Calculated properties

Crystal & Space group & System & Functional & Result \\
\hline
VBSeS$_3$ & C2/m & - & r2SCAN+rVV10 & mass density 3.56 g/cm³; energy relative to competing phases 22 meV/atom; cohesive energy E$_c$ 4.56 eV/atom; DOS(E$_F$) 0.18 per eV per atom \\
Sc2BC2F & Pnma & - & r²SCAN & volume 12.2 Å^3/atom \\
FeAg & P4/mmm & double counting: fixed, bands: pbesol, kelvin: 600 & PBEsol+DMFT at 600 K with a fixed double counting & magnetic-ion character at the poorer band edge in DMFT, set to 0 if gapless or if a wide band determines the gap 0.00 %; site-averaged persistent magnetic moment μ_Fe in DMFT 2.67 μB \\
NaMgSb & F$\bar{4}$3m & - & r²SCAN & relative energy of the ZrBeSi-type structure 48 meV/atom \\
NiCoSnS4 & P1 & - & r2SCAN+rVV10 & ΔE$_f$ -0.40 eV/atom \\
Zr$_3$V$_2$CrAs$_3$ & I4/mmm & (116) surface & GGA-PBEsol & surface energy per unit area 1.69 J m-2 \\
FeV3S4Cl4 & Cc & - & r2SCAN+D4 & mass density 3.31 g/cm³; energy relative to competing phases 37 meV/atom \\
Na$_4$WO$_5$ & P$\bar{1}$ & - & r²SCAN & mass density 4.98 g/cm³; energy relative to competing phases -131 meV/atom; cohesive energy E$_c$ 4.82 eV/atom \\